Calculated properties

r²SCAN gives monoclinic indium niobate (InNbO<sub>4</sub>) (P2/c, No. 13) (+1.6% uniaxial deformation along [100]) a harmonic average of the effective mass of holes over crystal directions of 1.942 m0, a total energy per atom referenced to zero strain of 1.356 meV atom⁻¹ and a σ (uniaxial, tension positive) of 2.417 GPa.
TASK predicts that monoclinic ZnYGaSe<sub>2</sub>Te<sub>2</sub> (C2, No. 5) has a harmonic average of the effective mass of holes over crystal directions of 0.555 m0.
mBEEF predicts that rhombohedral BaB<sub>2</sub>HfO<sub>6</sub> (R-3, No. 148) has a harmonic average of the effective mass of holes over crystal directions of 3.645 m0.
rVV10 predicts that triclinic Ge<sub>2</sub>H<sub>7</sub>N<sub>3</sub>O<sub>2</sub> (P-1, No. 2) (remark: doubtful) has a harmonic average of the effective mass of holes over crystal directions of 2.585 m0.
LDA predicts that monoclinic C<sub>10</sub>H<sub>8</sub>BrN<sub>3</sub>O<sub>2</sub> (P2<sub>1</sub>/m, No. 11) (remark: doubtful) has a harmonic average of the effective mass of holes over crystal directions of 5.130 m0.
PBEsol gives SrW2S6 (C2/m) (remark: doubtful: two programs disagree under PBEsol) a harmonic average of the effective mass of holes over crystal directions of 0.579 m0.
r²SCAN gives orthorhombic Zn<sub>2</sub>SeS (Pmc2<sub>1</sub>, No. 26) a harmonic average of the effective mass of holes over crystal directions of 0.424 m0 and a median photon energy hν for optical transitions of 6.377 eV.
r²SCAN gives SrPb2Te3 (P-3m1) a harmonic average of the effective mass of holes over crystal directions of 0.267 m0, an arithmetic mean of the Voigt and Reuss shear moduli of 23.60 GPa, a modulus of elasticity (Hill average) of 59.07 GPa, a stiffness matrix element C11 of 68.91 GPa and a stiffness matrix element C12 of 18.94 GPa.
MGGAC gives ScBiSe3 (P21/m) a harmonic average of the effective mass of holes over crystal directions of 0.492 m0.
r²SCAN predicts that orthorhombic YLuO<sub>3</sub> (Pnma, No. 62) ((100) plane strained biaxially by -1.5%) has a harmonic average of the effective mass of holes over crystal directions of 1.024 m0, a total energy per atom referenced to zero strain of 5.938 meV atom⁻¹ and a mean in-plane stress (negative in compression) of -4.286 GPa.
WC predicts that trigonal CaMnF<sub>6</sub> (P312, No. 149) (remark: doubtful) has a harmonic average of the effective mass of holes over crystal directions of 5.652 m0.
PBEsol gives orthorhombic vanadium(V) oxide (V<sub>2</sub>O<sub>5</sub>) (Pbam, No. 55) (+3% shear deformation between [010] and [001]) (remark: doubtful: it relaxed to a cell whose proportions differ from the given one's by over 8%) a harmonic average of the effective mass of holes over crystal directions of 2.697 m0, a total energy per atom referenced to zero strain of 1.172 meV atom⁻¹ and a shear component of the stress tensor of 0.897 GPa.
rVV10 gives C3H6O (P21/c) (at 6 GPa) (remark: doubtful) a harmonic average of the effective mass of holes over crystal directions of 3.737 m0.
WC gives wurtzite lithium bromide (P6<sub>3</sub>mc, No. 186) a harmonic average of the effective mass of holes over crystal directions of 1.051 m0.
PBEsol predicts that monoclinic Sr<sub>6</sub>AsP<sub>2</sub>At<sub>3</sub> (C2/m, No. 12) (-2% uniaxial deformation along [100]) has a harmonic average of the effective mass of holes over crystal directions of 0.581 m0, a total energy per atom referenced to zero strain of 2.176 meV atom⁻¹ and a σ (uniaxial, tension positive) of -0.956 GPa.
LDA predicts that tetragonal K<sub>2</sub>CaH<sub>4</sub> (I4/mmm, No. 139) (remark: doubtful) has a harmonic average of the effective mass of holes over crystal directions of 2.117 m0.
PBEsol gives Ga2AlP3 (Cm) (at 3 GPa) a harmonic average of the effective mass of holes over crystal directions of 0.320 m0.
MGGAC gives rhombohedral Be<sub>2</sub>Cd<sub>3</sub>Se<sub>2</sub>Te<sub>3</sub> (R3m, No. 160) a harmonic average of the effective mass of holes over crystal directions of 0.419 m0.
BLYP+D3 predicts that CClN (I4mm) (at 3 GPa) has a harmonic average of the effective mass of holes over crystal directions of 1.229 m0.
r²SCAN predicts that rhombohedral Cd<sub>2</sub>In<sub>2</sub>O<sub>5</sub> (R3m, No. 160) has a harmonic average of the effective mass of holes over crystal directions of 2.027 m0.
r²SCAN predicts that BaCuBiS3 (P21/m) (remark: doubtful) has a harmonic average of the effective mass of holes over crystal directions of 1.631 m0.
optB88-vdW predicts that Ba2ScBiTi2O9 (No. 65) (remark: doubtful) has a harmonic average of the effective mass of holes over crystal directions of 1.338 m0.
PBEsol predicts that orthorhombic Rb<sub>4</sub>O<sub>8</sub>ICl<sub>3</sub> (Imm2, No. 44) has a harmonic average of the effective mass of holes over crystal directions of 1.691 m0.
PBEsol gives orthorhombic In<sub>4</sub>B<sub>3</sub>P<sub>7</sub> (Imm2, No. 44) a harmonic average of the effective mass of holes over crystal directions of 0.183 m0.